formula, case, method, remark, increase in s-electron count within the atomic sphere relative to the same atom without the defect
a-In–Ga–Zn–O with cation ratio In:Ga:Zn = 2:1:1, "Ga atom (with a share of the trapped electrons; neighbours O at 1.91, 1.94 and 2.02 Å; nearest metal Zn at 2.48 Å; 1.62 Å from the defect) at an O vacancy (charge 0; the missing O was bonded to 1 Ga and 2 Zn; nearest metals Ga at 1.6 Å, Zn at 1.6 Å, Zn at 2.8 Å, Zn at 3.0 Å and Zn at 3.3 Å)", DFT (r2SCAN), a learned potential made the glass, 0.14
melt-quenched amorphous InGaZnO4 (quench rate 3 K/ps), "Ga atom (with a share of the trapped electrons; neighbours O at 1.86, 1.98 and 2.09 Å; nearest metal Zn at 2.53 Å; 1.61 Å from the defect) at an O vacancy (charge 0; the missing O was bonded to 2 Ga and 1 Zn; nearest metals Zn at 1.4 Å, Ga at 1.6 Å, Ga at 2.6 Å, Ga at 3.2 Å and Zn at 3.5 Å)", DFT (r2SCAN), a learned potential made the glass, 0.14
a-In–Ga–Zn–O with cation ratio In:Ga:Zn = 2:1:2, "In atom (with a share of the trapped electrons; neighbours O at 2.20, 2.24, 2.24, 2.32 and 2.39 Å; nearest metal Zn at 2.87 Å; 1.86 Å from the defect) at an O vacancy (charge 0; the missing O was bonded to 2 In, 1 Ga and 1 Zn; nearest metals Zn at 1.5 Å, In at 1.9 Å, Ga at 2.5 Å, In at 2.6 Å and Zn at 3.1 Å)", DFT (r2SCAN), a learned potential made the glass, 0.09
amorphous In-Ga-Zn oxide (In:Ga:Zn = 10:1:1), "In atom (with a share of the trapped electrons; neighbours O at 2.16, 2.23, 2.33 and 2.64 Å; nearest metal In at 3.03 Å; 3.27 Å from the defect) at an O vacancy holding one H (charge -1; as H on metal; the missing O was bonded to 2 In and 1 Ga; nearest metals Ga at 2.0 Å, In at 2.7 Å, In at 3.0 Å, In at 3.1 Å and In at 3.4 Å)", DFT (r2SCAN), "a learned potential made the glass; it may ionize in a larger cell; metals trap two of the electrons, and in HSE06 such forms are almost never as stable as charge +1; includes a lasting rearrangement of the glass", 0.27
Ga-Zn-O in the amorphous phase (Ga:Zn at. ratio 5:1), "Ga atom (with a share of the trapped electrons; neighbours O at 1.92, 1.97 and 1.98 Å; nearest metal Ga at 2.54 Å; 2.86 Å from the defect) at interstitial H (charge -1; as a hydroxyl; nearest metals Zn at 2.4 Å, Ga at 2.4 Å, Ga at 2.9 Å, Ga at 3.1 Å and Ga at 3.6 Å)", DFT (r2SCAN), "a learned potential made the glass; metals trap two of the electrons, and in HSE06 such forms are almost never as stable as charge +1; includes a lasting rearrangement of the glass", 0.24
a-In–Ga–Zn–O with cation ratio In:Ga:Zn = 1:1:2, "Ga atom (with a share of the trapped electrons; neighbours O at 1.84, 1.89 and 1.98 Å; nearest metal Zn at 2.45 Å; 2.1 Å from the defect) at an O vacancy (charge 0; the missing O was bonded to 1 In, 1 Ga and 2 Zn; nearest metals Zn at 1.8 Å, Ga at 2.1 Å, In at 2.5 Å, Zn at 2.6 Å and Zn at 2.9 Å)", DFT (r2SCAN), a learned potential made the glass, 0.11
In-Zn-O in the amorphous phase (In:Zn at. ratio 1:5), "In atom (with a share of the trapped electrons; neighbours O at 2.09, 2.18, 2.24 and 2.38 Å; nearest metal In at 2.80 Å; 2.05 Å from the defect) at an O vacancy holding one H (charge -1; as H on metal; the missing O was bonded to 3 In; nearest metals In at 2.1 Å, In at 2.1 Å, In at 2.3 Å, In at 3.5 Å and Zn at 3.5 Å)", DFT (r2SCAN), "a learned potential made the glass; it may ionize in a larger cell; metals trap two of the electrons, and in HSE06 such forms are almost never as stable as charge +1", 0.12
a-In–Ga–Zn–O with cation ratio In:Ga:Zn = 3:1:2, "In atom (with a share of the trapped electrons; neighbours O at 2.23, 2.34, 2.36 and 2.60 Å; nearest metal In at 3.09 Å; 1.5 Å from the defect) at an O vacancy holding one H (charge -1; as H on metal; the missing O was bonded to 3 In; nearest metals In at 1.5 Å, In at 2.2 Å, Ga at 2.5 Å, In at 2.7 Å and In at 3.5 Å)", DFT (r2SCAN), "a learned potential made the glass; it may ionize in a larger cell; metals trap two of the electrons, and in HSE06 such forms are almost never as stable as charge +1; includes a lasting rearrangement of the glass", 0.23
a-In–Ga–Zn–O with cation ratio In:Ga:Zn = 4:2:3, "In atom (with a share of the trapped electrons; neighbours O at 2.05, 2.18, 2.25, 2.29 and 2.35 Å; nearest metal In at 2.99 Å; 1.94 Å from the defect) at an O vacancy (charge 0; the missing O was bonded to 3 In and 1 Zn; nearest metals In at 1.9 Å, In at 2.2 Å, Zn at 2.3 Å, In at 2.3 Å and Zn at 3.2 Å)", DFT (r2SCAN), a learned potential made the glass; it may ionize in a larger cell, 0.09
a-In–Ga–Zn–O with cation ratio In:Ga:Zn = 1:2:1, "Ga atom (with a share of the trapped electrons; neighbours O at 1.84, 1.86 and 1.91 Å; nearest metal Zn at 2.57 Å; 1.65 Å from the defect) at an O vacancy (charge 0; the missing O was bonded to 2 Ga and 1 Zn; nearest metals Zn at 1.6 Å, Ga at 1.6 Å, Ga at 1.6 Å, Ga at 3.1 Å and Ga at 3.3 Å)", DFT (r2SCAN), a learned potential made the glass, 0.05